Calculated properties

r2SCAN ΔSCF on r2SCAN+rVV10 geometries gives a surface Zn atom (bonded to 3 O, and to O of the adsorbate; 1.3 Å below the adsorbate-free surface's top heavy atom) beside intact adsorbed CO on hydroxyl-covered wurtzite-type ZnO(0001) bearing 5.6 bridge-bonded OH groups per square nanometer (coverage 0.92 per nm²) (remark: the slab has an unscreened polarization field; a bond of the surface opens) a Zn 2p3/2 XPS shift due to final-state effects, measured from the substrate's own peak of 0.19 eV.